First-principles data

With DFT-r2SCAN, we obtain for Ti$_4$Sn$_2$C (I4/mmm, #139) a mean Bader effective charge Q$_B$ of Ti of 1.28 e, a mean Bader effective charge Q$_B$ of Sn of -1.45 e and a mean Bader effective charge Q$_B$ of C of -2.20 e. Calculations on Y$_2$GaBi (Cmcm, #63) with r²SCAN+rVV10 yield a mean Bader effective charge Q$_B$ of Y of 1.63 e, a mean Bader effective charge Q$_B$ of Ga of -1.52 e and a mean Bader effective charge Q$_B$ of Bi of -1.74 e. Calculations on Y6As2PTe3 (C2/m) with r²SCAN+rVV10 yield a mean Bader effective charge Q$_B$ of Y of 1.74 e, a mean Bader effective charge Q$_B$ of As of -2.00 e, a mean Bader effective charge Q$_B$ of P of -2.14 e and a mean Bader effective charge Q$_B$ of Te of -1.43 e. Calculations on CoIr$_3$ (R-3m, #166) with DFT-r2SCAN yield a mean Bader effective charge Q$_B$ of Co of 0.42 e and a mean Bader effective charge Q$_B$ of Ir of -0.14 e. With DFT-r2SCAN, we obtain for Pd$_2$Ag$_5$ (C2/m, #12) a mean Bader effective charge Q$_B$ of Pd of -0.20 e and a mean Bader effective charge Q$_B$ of Ag of 0.08 e. Calculations on CsAgPS$_3$ (C2/m, #12) with r²SCAN+rVV10 yield a mean Bader effective charge Q$_B$ of Cs of 0.82 e, a mean Bader effective charge Q$_B$ of Ag of 0.33 e, a mean Bader effective charge Q$_B$ of P of 1.33 e and a mean Bader effective charge Q$_B$ of S of -0.83 e. With r²SCAN+rVV10, we obtain for C$_{14}$H$_{40}$N$_6$O$_{16}$ (P-1, #2) a mean Bader effective charge Q$_B$ of C of 0.91 e, a mean Bader effective charge Q$_B$ of H of 0.36 e, a mean Bader effective charge Q$_B$ of O of -1.27 e and a mean Bader effective charge Q$_B$ of N of -1.17 e. With DFT-r2SCAN, we obtain for SrMg$_5$Al$_2$ (Immm, #71) a mean Bader effective charge Q$_B$ of Sr of 1.34 e, a mean Bader effective charge Q$_B$ of Mg of 1.08 e and a mean Bader effective charge Q$_B$ of Al of -3.37 e. Calculations on Nb$_4$Rh$_5$Zn (P4/mmm, #123) with DFT-r2SCAN yield a mean Bader effective charge Q$_B$ of Nb of 1.07 e, a mean Bader effective charge Q$_B$ of Rh of -0.94 e and a mean Bader effective charge Q$_B$ of Zn of 0.39 e. Calculations on Ce$_6$PaS$_{12}$ (R-3, #148) with r²SCAN+rVV10 yield a mean Bader effective charge Q$_B$ of Ce of 1.94 e, a mean Bader effective charge Q$_B$ of Pa of 2.36 e and a mean Bader effective charge Q$_B$ of S of -1.17 e. Calculations on Ba$_3$Pd$_4$Al$_7$ (C2/m, #12) with DFT-r2SCAN yield a mean Bader effective charge Q$_B$ of Ba of 1.18 e, a mean Bader effective charge Q$_B$ of Pd of -2.23 e and a mean Bader effective charge Q$_B$ of Al of 0.77 e. Calculations on LaCoGe2 (Cmcm) with DFT-r2SCAN yield a mean Bader effective charge Q$_B$ of La of 1.51 e, a mean Bader effective charge Q$_B$ of Co of -0.35 e and a mean Bader effective charge Q$_B$ of Ge of -0.58 e.